DFT results

Crystal; System; Method; Remark; ε_vert(-2→-1) − EV(Si) [eV]; Lattice relaxation energy following the vertical -2 → -1 transition [eV]; Configuration-coordinate difference ΔQ between the -1 and -2 charge states [amu^½ Å]
vacant Si site near the boundary between Al₂O₃ and a Si(001) substrate; 0.4 Å into the Si from interface 2, the lower (001) face of Si against Al2O3, at a site bonded to 2 O + 2 Si; DFT-HSE06; "one site in one model; includes a wider rearrangement of the stack; not converged with the cell's size; this method missed its lab check; includes rebonding"; 0.67; 0.22; 7.7